- AlMn3Ta2 (No. 65), in the unit cell of V2Mn3Al: PBEsol+DMFT largest long-lived d-shell local moment in the paramagnetic state 0.730 Bohr magnetons, maximum equal-time d-shell moment 1.985 Bohr magnetons, m*/m_band 1.690
- Au3PdSb6 (No. 156): PBEsol+DMFT largest long-lived d-shell local moment in the paramagnetic state 0.023 Bohr magnetons, maximum equal-time d-shell moment 0.712 Bohr magnetons, m*/m_band 1.002
- Co4CuRhTi2 (No. 123): PBEsol+DMFT largest long-lived d-shell local moment in the paramagnetic state 0.343 Bohr magnetons, maximum equal-time d-shell moment 1.622 Bohr magnetons, m*/m_band 1.556
- Ca2MnI6 (P-31m), at 2 GPa: PBEsol+DMFT largest long-lived d-shell local moment in the paramagnetic state 4.860 Bohr magnetons, maximum equal-time d-shell moment 4.874 Bohr magnetons